Calculated properties

r2SCAN meta-GGA run on CrRh4 (110) (I4/m, tetragonal), 4.2 Å film finished: work function φ = 4.49 eV
DFT (PBEsol) run on B2Nb3 (P4/mbm, tetragonal), Cd_Nb defect (12-fold site), 1 in 18 finished: energy of substitution = 1.98 eV
r2SCAN+rVV10 run on CoGe2IrLa (I-4m2, tetragonal), neutral La_Ir defect, 25-atom cell, from the pure elements finished: defect formation energy = 3.47 eV
r2SCAN meta-GGA run on Hf6Ir5Rh (P-1, triclinic), neutral V_Ir defect (next to 7 Hf and 4 Ir), 24-atom cell, from the pure elements finished: defect formation energy = 2.58 eV
HSE06 hybrid DFT run on Al6As5GaP2 (R3m, rhombohedral), Zn_Al defect (site 6 of 6), 1 in 18 finished: calculated largest spacing between adjacent energy levels near the Fermi level = 1.796 eV, calculated E_LUMO − E_HOMO = 0.000 eV
DFT (PBEsol) run on CrP2, (100) thin film, about 7 Å thick, with W for the outermost Cr finished: work function φ = 4.62 eV
DFT (PBEsol) run on Al2PtSr (11-20) (R-3m, rhombohedral), 8.6 Å film finished: work function φ = 3.67 eV
PET-OMat-S (machine-learned potential) run on NbRh7 (Fm-3m, cubic), neutral C_i defect, 32-atom cell, Nb-rich finished: defect formation energy = 0.64 eV
DFT-LDA run on AlCrMn2 (P4/mmm, tetragonal) (remark: doubtful) finished: density of electronic states g(E) within roughly 0.2 eV on either side of the Fermi level = 0.834 states/eV per atom, average band velocity magnitude at E_F = 2.116 10⁵ m/s, near-E_F spin polarization = -71.88 %, highest spin moment of any atom = 0.800 Bohr magnetons
PET-OMat-S (machine-learned potential) run on Al2As6Ga5P (I-4m2, tetragonal), neutral P_i defect, 28-atom cell, from the pure elements finished: defect formation energy = 2.53 eV
r2SCAN+SOC run on Ir8V (I4/mmm, tetragonal) finished: density of electronic states g(E) within roughly 0.2 eV on either side of the Fermi level = 0.818 states/eV per atom
r2SCAN meta-GGA run on AgAu2Mg4Rh (11-20) (R-3m, rhombohedral), 4.5 Å film finished: surface energy = 1.02 J/m²
r2SCAN meta-GGA run on Ta4Mo (I4/m), (100) surface, 14.6 Å film finished: density of electronic states g(E) within roughly 0.2 eV on either side of the Fermi level = 0.943 states/eV per atom
HSE06 hybrid DFT run on BiGaGe2 (110) (I-42d, tetragonal), 6.4 Å film finished: calculated energy band gap = 0.00 eV
DFT (PBEsol) run on La2Co2O5 (C2/c) finished: magnetic moment = 0.35 μB per atom
HSE06 hybrid DFT run on NpS2 (P4/nmm, tetragonal), Sb_S defect (5-fold site), 6.25% Sb finished: total spin magnetic moment of the cell = 27.96 Bohr magnetons, highest spin moment of any atom = 3.542 Bohr magnetons
r2SCAN meta-GGA run on Au3Ba2Si (Pmm2, orthorhombic), neutral O_i defect, 24-atom cell, from the pure elements finished: defect formation energy = -4.17 eV
GW (G₀W₀@r2SCAN) run on Mg2O4Si (Cmc2_1, orthorhombic), Ru_Mg defect (4-fold site), 1 in 12 finished: calculated largest spacing between adjacent energy levels near the Fermi level = 3.929 eV, calculated E_LUMO − E_HOMO = 3.929 eV; vs measured: undoped Mg2O4Si (forsterite, Pnma): band gap 8.7 eV (300 K, normal-incidence specular reflectance)
r2SCAN meta-GGA run on Sc2IrAg (Fm-3m), neutral Ag-on-Sc antisite, 32-atom cell finished: density of electronic states g(E) within roughly 0.4 eV on either side of the Fermi level = 0.559 states/eV per atom
DFT (PBEsol) run on hP12-B2W, Co_W defect, 1 in 16 (remark: doubtful) finished: energy of substitution = 1.18 eV
r2SCAN-L run on Ag10AuPt (Cm, monoclinic) (remark: doubtful: it includes the strain energy of another functional's geometry) finished: ΔE_mix vs. Amm2 AuAg5 and Amm2 PtAg5 = -5.109 meV/atom
r2SCAN meta-GGA run on Al4CuNi3 (Im-3m, cubic), neutral Cu_Al defect, 32-atom cell finished: average nearest-neighbor outward relaxation at the defect site = 0.026 angstrom, maximum host-atom displacement = 0.043 angstrom
r2SCAN+rVV10 run on CaSe8Y6 (Fm-3m, cubic), neutral V_Y defect, 60-atom cell, from the pure elements (remark: doubtful) finished: defect formation energy = 1.30 eV
r2SCAN meta-GGA run on Al3GaIn4S6Se2, 2D slab (remark: doubtful) finished: directionally averaged hole effective mass (harmonic mean) = 3.176 m₀